First-principles data

We ran rev-vdW-DF2 on the neutral Ta vacancy in KLi₆TaO₆ [R-3m] (56-atom supercell, elemental reference states) (remark: doubtful: it includes the strain energy of another functional's geometry) and found that its E_form is 17.92 eV.
When the (11-20) surface of Hf3ZrC2N2 [R3m] (8.1 Å film) is calculated with HLE17, the density of states N(E) averaged over approximately EF ± 0.2 eV is 0.303 states/eV per atom.
When a LuBiO₃(100) slab [Pnma] (12.2 Å thick) is calculated with HSE06 hybrid DFT, the surface formation energy is 0.86 J/m^2.
When a RbKBi₂O₄(100) slab [C2] (16.3 Å thick) is calculated with DFT (PBEsol), the ionisation energy is 5.15 eV.
We ran DFT-LDA on a TlCuBiCl₆(100) slab [C2] (13.8 Å thick) and found that its magnetization M is 0.00 μB per atom.
We ran r²SCAN+rVV10 on a 2D sheet of CoSeS [P3m1] (layer count 1) (remark: doubtful) and found that its work function φ is 5.57 eV.
When a hexagonal Ti₃Sn(10-11) slab (6.9 Å thick) is calculated with DFT (PBEsol), the surface formation energy is 2.05 J/m^2.
When a FrZnI₃(010) slab [Cmc2₁] (14.7 Å thick) is calculated with HSE06 hybrid DFT, the EA is 2.41 eV.
When neutral Li in an interstitial position in In₃AlN₄ [Pmm2] (32-atom supercell, elemental reference states) is calculated with WC (remark: doubtful: it includes the strain energy of another functional's geometry), the E_form is 0.06 eV.
When a Ta₂Nb(10-10) slab [P-3m1] (4.0 Å thick) is calculated with r2SCAN meta-GGA, the work function φ is 4.16 eV.
When a neutral Pb vacancy in MgPb2SnSe4 [P-1] (32-atom cell) is calculated with r2SCAN meta-GGA (remark: doubtful), the computed largest energy gap near the Fermi level is 0.542 eV.
We ran DFT (PBEsol) on a Nb₈Fe(001) slab [Fmmm] (13.6 Å thick) and found that its computed band gap Eg is 0.00 eV.
We ran DFT (PBEsol) on Ir₇Rh₃ [C2/m] (remark: without LO-TO splitting) and found that its highest-frequency Γ mode without LO–TO splitting is 220 cm-1.
When a LaYNiCu(010) slab [Amm2] (5.6 Å thick) is calculated with HSE06 hybrid DFT, the work function φ is 3.33 eV.
We ran r2SCAN meta-GGA on a PdAl₄Si(110) slab [I4₁/amd] (4.2 Å thick) and found that its average nearest-neighbor distance is 2.493 Å, its slab thickness between the outermost nuclei is 2.445 Å and its shortest nearest-neighbor distance is 2.430 Å.
When a CaPtSiGe₂(100) slab [I4mm] (4.4 Å thick) is calculated with r²SCAN+SOC, the work function φ is 4.38 eV.